{"formula": "ordered In0.25Al0.75P0.5As0.5 (11-20) surface", "sg": "#160", "case": "thickness t = 10.0 Å", "xc": "vdW-DF-cx", "ionization potential [eV]": 5.47}
{"formula": "N2S3Cl2", "sg": "#4", "case": "sheet, 3L", "xc": "rVV10", "remark": "doubtful", "ionization potential [eV]": 5.47}
{"formula": "HgSe", "sg": "Pmn21", "case": "(100) surface, 15.8 Å film", "xc": "mTASK", "ionization potential [eV]": 5.09, "experiment": "HgSe (F-43m): ionisation energy = 5.8 eV (photoelectric threshold)"}
{"formula": "ordered Cd0.8Hg0.2S (010) surface", "sg": "#44", "case": "thickness t = 10.3 Å", "xc": "DFT (PBEsol)", "ionization potential [eV]": 5.81}
{"formula": "KCl2 (010) surface", "sg": "#12", "case": "thickness t = 10.8 Å", "xc": "HSE06 hybrid DFT", "ionization potential [eV]": 6.47}
{"formula": "Hf2TiSnS8", "sg": "#12", "case": "sheet, 1-layer", "xc": "HISS", "ionization potential [eV]": 7.43}
{"formula": "TlOCl", "sg": "#59", "case": "sheet, 2L", "xc": "HSE06+D3", "ionization potential [eV]": 8.37}
{"formula": "HfTiNiSi2 (100) surface", "sg": "#119", "case": "thickness t = 3.8 Å", "xc": "r²SCAN+rVV10", "ionization potential [eV]": 3.46}
{"formula": "Rb2CaSn2Se4 (010) surface", "sg": "#12", "case": "thickness t = 6.2 Å", "xc": "BLYP", "remark": "doubtful: the cell's symmetry or starting geometry may have kept it from a lower structure", "ionization potential [eV]": 4.01}
{"formula": "Ba2PI", "sg": "R-3m", "case": "(11-20) surface, 4.7 Å film", "xc": "HSE12+SOC", "ionization potential [eV]": 3.58}
{"formula": "BaSrCrO4 (010) surface", "sg": "#11", "case": "thickness t = 11.5 Å", "xc": "HISS", "ionization potential [eV]": 5.71}
{"formula": "Ga2STe2 (100) surface", "sg": "#44", "case": "thickness t = 10.3 Å", "xc": "HSE06 hybrid DFT", "ionization potential [eV]": 5.92}
{"formula": "Ag2SnTiS4 (110) surface", "sg": "#31", "case": "thickness t = 10.5 Å", "xc": "HISS", "ionization potential [eV]": 6.27}
{"formula": "YScN2 (001) surface", "sg": "#141", "case": "thickness t = 11.6 Å", "xc": "HSE06 hybrid DFT", "ionization potential [eV]": 3.73}
{"formula": "La3NPSb (010) surface", "sg": "#11", "case": "thickness t = 12.9 Å", "xc": "r²SCAN+SOC", "ionization potential [eV]": 3.02}
{"formula": "AgBS2", "case": "(100) film, film thickness ~13 Å, plane indexed on the ordered lattice, Se replacing the outermost S atoms", "xc": "SCAN+rVV10", "ionization potential [eV]": 5.78}